Simulation summary

r²SCAN+rVV10 predicts that monoclinic TlCo2SbO6 in C2/m, no. 12 has a modulus of rigidity (G) of 34 GPa and an elastic modulus (E) of 89 GPa.
r²SCAN+rVV10 predicts that tetragonal RbLiTe in P4/nmm, no. 129 has a volume per atom of 31.8 Å³ per atom.
r2SCAN predicts that cubic MgMn3Ni4 in Im-3m, no. 229 has a volume per atom of 12.6 Å³ per atom.
PBEsol+DMFT at 600 K with a fixed double counting, paramagnetic predicts that tetragonal CsNi2Te2 in I4/mmm, no. 139 (double counting: fixed, kelvin: 600) has a DMFT gap in the paramagnetic phase of 0.0 eV, an effective mass enhancement from dynamical mean-field theory of 1.8, a Sommerfeld coefficient γ per formula unit from DMFT of 24.1 mJ/(mol K²), a maximum single-axis long-lived local moment of the paramagnetic phase from DMFT of 0.3 μB and a maximum instantaneous local moment along a single axis (DMFT) of 1.02 μB.
r²SCAN+U gives Sr3CoO5 in P-3 an enthalpy of formation of -2.44 eV/atom.
r²SCAN+rVV10 predicts that monoclinic SrBiO2Cl in P21/m, no. 11 has a volume per atom of 21.5 Å³ per atom.
r²SCAN+U predicts that CrUO6 in C2 has an enthalpy of formation of -2.47 eV/atom.
r²SCAN+rVV10 predicts that orthorhombic LiSrScTe3 in Cmcm, no. 63 has a modulus of rigidity (G) of 21 GPa and an elastic modulus (E) of 55 GPa.
r2SCAN gives Tm3Pt in Pnma (remark: 4f moments left out; the magnetic order is undecided) a maximum local moment m_max of 0.04 μB, a volume magnetization μ0M of 0.05 T, a magnitude of the spin polarization at the Fermi level of 17 % and a FM stabilisation energy against the most favourable competing order of 3 meV per magnetic atom.
PBE force theorem gives orthorhombic Mn3FeSb4 in Cmce, no. 64 (transition: Curie) a θCW (magnetic force theorem) of 506 K and a magnon bandwidth from the magnetic force theorem of 198 meV.
r2SCAN predicts that tetragonal La5S4Cl in I4/m, no. 87 has a density of 5.60 g/cm^3, an energy relative to competing phases of 3 meV atom⁻¹, a cohesion energy of 5.59 eV/atom and a DOS at EF of 0.58 per eV per atom.
r2SCAN gives W3Ru4B3 in P63mc a bulk modulus of 330 GPa.